Calculated properties

DFT-r2SCAN run on La2ZnSnS5 in Cmc21 finished: formation energy = -1.6 eV per atom
r2SCAN+rVV10 run on rhombohedral Ti3IrTe8 in R-3m, #166 finished: formation energy = -0.6 eV per atom
r2SCAN+U run on orthorhombic CsRbMnF5 in Pmmm, #47 finished: formation energy = -3.0 eV per atom
DFT-r2SCAN run on Mg6Ir2Pd in P-3m1 finished: formation energy = -0.4 eV per atom
r2SCAN+rVV10 run on Tl3ScU2Se6 in C2/m finished: formation energy = -1.3 eV per atom
DFT-r2SCAN run on CsNd(SeO3)2 in C2/c finished: formation energy = -1.9 eV per atom
r2SCAN+rVV10 run on orthorhombic Rb2LiSrBr5 in Cmc2_1, #36 finished: formation energy = -2.1 eV per atom
DFT-r2SCAN run on orthorhombic CrCo2Ni6 in Fmmm, #69 finished: formation energy = 0.0 eV per atom
DFT-r2SCAN run on trigonal Pu2H3Cl in P-3m1, #164 finished: formation energy = -1.0 eV per atom
DFT-r2SCAN run on monoclinic TiMoSi4 in C2/m, #12 finished: formation energy = -0.4 eV per atom
r2SCAN+rVV10 run on monoclinic BaPdNpTe3 in P2_1/m, #11 finished: formation energy = -1.3 eV per atom
r2SCAN+rVV10 run on tetragonal ordered Cs0.5Li0.5Cl in P4/nmm, #129 finished: formation energy = -2.2 eV per atom